Computed values

r2SCAN run on LuBi2O4Br (space group P4/mmm, No. 123) finished: electrons per atom (filled shells, Bi 6p) = 1.4, band centre from the valence band top (filled shells, Bi 6p) = -3.54 eV, electrons per atom (filled shells, O 2p) = 5.0, band centre from the valence band top (filled shells, O 2p) = -2.57 eV, electrons per atom (filled shells, Br 4p) = 5.5, band centre from the valence band top (filled shells, Br 4p) = -1.80 eV
r2SCAN run on Ba2La(CO3)3F (space group P2_1/m, No. 11) finished: electrons per atom (filled shells, C 2p) = 1.4, band centre from the valence band top (filled shells, C 2p) = -6.03 eV, electrons per atom (filled shells, O 2p) = 4.8, band centre from the valence band top (filled shells, O 2p) = -3.22 eV, electrons per atom (filled shells, F 2p) = 5.7, band centre from the valence band top (filled shells, F 2p) = -3.35 eV